DFT results

formula & symmetry & case & method & remark & result \\
\hline
palmierite-type Sr$_{3}$V$_{2}$O$_{8}$ & - & +3% biaxial strain in the (0001) plane, other dimensions held & PBEsol & - & E$_{strained}$ − E$_{unstrained}$ 11.68 meV per atom; mean in-plane stress σ$_{∥}$ (positive = tensile) 4.509 GPa \\
LaMnPtGe2 & I-4m2 & -3% biaxial strain in the (001) plane & PET-OMat-S (machine-learned potential) & - & E$_{strained}$ − E$_{unstrained}$ 14.13 meV per atom; mean in-plane stress σ$_{∥}$ (positive = tensile) -3.900 GPa \\
In$_{2}$B$_{2}$PAs$_{3}$ & Cm & +1.5% biaxial strain in the (010) plane & PBEsol & - & E$_{strained}$ − E$_{unstrained}$ 4.827 meV per atom; mean in-plane stress σ$_{∥}$ (positive = tensile) 2.681 GPa \\
PdN2F14 & I4/m & +1.5% biaxial strain in the (001) plane & r2SCAN+D3(BJ) & - & E$_{strained}$ − E$_{unstrained}$ -0.009 meV per atom; mean in-plane stress σ$_{∥}$ (positive = tensile) 0.319 GPa \\
HfTiMo$_{2}$O$_{10}$ & P$\bar{1}$ & +1.6% uniaxial strain along [001] & PBEsol & - & E$_{strained}$ − E$_{unstrained}$ 2.802 meV per atom; applied uniaxial stress (σ > 0 for tension) 3.585 GPa \\
In$_{2}$Al$_{4}$As$_{3}$P$_{3}$ & P3m1 & -1.5% biaxial strain in the (0001) plane & PET-OMAD-S (machine-learned potential) & - & E$_{strained}$ − E$_{unstrained}$ 4.816 meV per atom; mean in-plane stress σ$_{∥}$ (positive = tensile) -2.255 GPa \\
Ir$_{3}$Fe$_{3}$Cu$_{2}$ & Cmmm & -3.6% biaxial strain in the (001) plane, other dimensions held & HSE06 & doubtful & E$_{strained}$ − E$_{unstrained}$ 59.80 meV per atom; mean in-plane stress σ$_{∥}$ (positive = tensile) -22.04 GPa \\
C$_{2}$H$_{12}$Ga$_{2}$N$_{2}$ & P2$_{1}$/c & +2.25% shear strain between [001] and [010] & PET-OMat-S+D3(BJ) (machine-learned potential) & - & E$_{strained}$ − E$_{unstrained}$ 0.155 meV per atom; σ$_{shear}$ 0.201 GPa \\